Compound  Space group  Functional  Remark  Alloy formation enthalpy from the Fm3̄m parent compounds CdO and ZnO [meV atom⁻¹]
cubic ZnCd₃O₄  Pm3̄m, No. 221  PBEsol  doubtful: the cell and its end members may not have kept one structure  72.24